{"formula": "TiCoGa5", "sg": "#123", "case": "+1% uniaxial strain along [001]", "xc": "rev-vdW-DF2", "atomic volume [Å³/atom]": 15}